Computed values

* KN3 (R-3m): r2SCAN calculated band gap 4.71 eV
* SeTeZn$_{2}$ (P$\bar{4}$m2): LDA calculated band gap 0.88 eV [expt.: ZnSe0.5Te0.5 (alloy, F-43m): band gap 2.12 eV]
* fluorite-type SrCl2 (Fm-3m), at 1 GPa: PBE0@PBE calculated band gap 7.56 eV [expt.: SrCl2 (Fm-3m) at ambient pressure: band gap 7.5 eV]
* zinc-blende BeS (F-43m): r²SCAN+D3(BJ) calculated band gap 3.57 eV [expt.: band gap 5.5 eV]